Computed values

With PBE0-D3(BJ)//ωB97X-D3(BJ), we obtain for the reactant complex of the gas-phase protolysis MoCp2Cl2 + CH3OH → Mo(CH3O)CpCl2 + CpH (S = 0) (remark: not checked against measurements) a ΔH(298 K) relative to separated reactants of -40.6 kJ mol⁻¹. Calculations on the gas-phase adduct of Al(CH3O)2(CH3) with CH3OH preceding protonolysis to Al(CH3O)3 and CH4 (S = 0) with PW6B95-D3(BJ)//ωB97X-D3(BJ) (remark: not checked against measurements) yield a ΔH(298 K) relative to separated reactants of -86.1 kJ mol⁻¹. Calculations on an intermediate in the insertion channel leading to Ti(GeH2Cl)Cl3 in the gas-phase TiCl4 + GeH2 reaction (singlet, not on the pathway, new bonds present alongside those to be cleaved) with PW6B95-D3(BJ)//ωB97X-D3(BJ) (remark: not checked against measurements) yield a ΔH(298 K) relative to separated reactants of -107.1 kJ mol⁻¹. Calculations on the product complex of the gas-phase ligand exchange Ru(acac)3 + BH3 → RuH(acac)2 + BH2OC(CH3)(CHC(CH3)(O)) (doublet; acac: acetylacetonate) with PW6B95-D3(BJ)//ωB97X-D3(BJ) (remark: not checked against measurements) yield a ΔH(298 K) relative to separated reactants of -129.6 kJ mol⁻¹.